DFT results

c-BN, interstitial B, charge 0, spin 1/2, about C2v symmetry, nucleus: B with 3 N at 1.54 to 1.57 Å and 1 B at 1.55 Å, 2.33 Å from the atom with the most spin, mean of 2 alike
functional: DD-PBE0 on HSE06 geometries
isotropic ¹¹B hyperfine coupling constant: 93.9 MHz
dipolar hyperfine coupling T of ¹¹B (A∥ = a_iso + 2T): 16.0 MHz
CQ(¹¹B): -1.69 MHz
atomic spin population (Voronoi partitioning): 0.134 electrons